Simulation summary

At the r2SCAN level, cubic BaPt3Ge3 (space group Pm-3n, #223) shows an interband ε2 at 0.5 eV of 100, an interband ε2 at 0.75 eV of 58, an interband ε2 at 1 eV of 40, an interband ε2 at 1.25 eV of 33, an interband ε2 at 1.5 eV of 19 and an interband ε2 at 2 eV of 11. According to r2SCAN+rVV10, triclinic Sr2P2S6·10H2O (space group P-1, #2) has a n(H 1s) per atom summed over filled states of 0.4, a hydrogen 1s band centre (filled states only, valence band top at zero) of -7.81 eV, a n(P 3p) per atom summed over filled states of 2.2, a phosphorus 3p band centre (filled states only, valence band top at zero) of -4.51 eV, a n(O 2p) per atom summed over filled states of 5.0 and an oxygen 2p band centre (filled states only, valence band top at zero) of -4.99 eV. According to r2SCAN+U, rhombohedral Ag7CrF12 (space group R-3, #148) has a volume scaling exponent of the magnetic moment of -0.26 and a B of 47.4 GPa. At the r2SCAN level, orthorhombic CaTaNb2O8 (space group Cmmm, #65) shows a dip position in the reflection spectrum of 650 nm and a reflectance at the dip of 12 %.